DFT results

polar orthorhombic (Pca21) HfO2 with Gd on 3.12% of the cation sites and Nb on 3.12% of the cation sites, stress-free, one quasi-random Hf30GdNbO64 cell, single domain, axis 1 the long one and 3 along the polarization as counted from fluorite / r2SCAN+rVV10 (remark: not checked against measurements) / elastic stiffness coefficient c11 (Voigt notation) 396 GPa / elastic stiffness coefficient c22 (Voigt notation) 411 GPa / elastic stiffness coefficient c33 (Voigt notation) 396 GPa / elastic stiffness coefficient c23 (Voigt notation) 133 GPa / elastic stiffness coefficient c13 (Voigt notation) 116 GPa / elastic stiffness coefficient c12 (Voigt notation) 154 GPa